AlLuS3 (space group No. 62), substitutional phosphorus on the sulfur site; the study of a defect (r2SCAN, against HSE06's band edges); ΔHf of the defect at EF = E_VBM + Eg/2 in its most favorable growth limit: 1.53 eV
CuAlTe2 (space group P-4m2), interstitial H; the study of a defect (r2SCAN, against HSE06's band edges); ΔHf of the defect at EF = E_VBM + Eg/2 in its most favorable growth limit: 1.50 eV
Al2TeS2 (space group No. 36), substitutional phosphorus on the sulfur site; the study of a defect (r2SCAN+rVV10, against HSE06's band edges, with one trapped carrier's self-interaction removed); ΔHf of the defect at EF = E_VBM + Eg/2 in its most favorable growth limit: 0.35 eV
calcium antimonide (Ca3Sb2) (space group No. 62), hydrogen interstitial; the study of a defect (r2SCAN+rVV10, against HSE06's band edges, with one trapped carrier's self-interaction removed); ΔHf of the defect at EF = E_VBM + Eg/2 in its most favorable growth limit: 0.16 eV
β-vanadium(V) oxide (space group No. 11), hydrogen interstitial; the study of a defect (r2SCAN+rVV10, against HSE06's band edges, with one trapped carrier's self-interaction removed); ΔHf of the defect at EF = E_VBM + Eg/2 in its most favorable growth limit: -0.61 eV
Li3AlS3 (space group C2/c), P on S's site; the study of a defect (r2SCAN+rVV10, against HSE06's band edges); ΔHf of the defect at EF = E_VBM + Eg/2 in its most favorable growth limit: 0.73 eV
CuLuSrSe3 (space group No. 63), hydrogen interstitial; the study of a defect (r2SCAN+rVV10, against HSE06's band edges); ΔHf of the defect at EF = E_VBM + Eg/2 in its most favorable growth limit: 2.05 eV; formation energy of interstitial H⁺ with the Fermi level at the valence band maximum: 1.10 eV
As2TeSe2 (space group No. 14), hydrogen interstitial; the study of a defect (r2SCAN+rVV10, against HSE06's band edges); ΔHf of the defect at EF = E_VBM + Eg/2 in its most favorable growth limit: 1.58 eV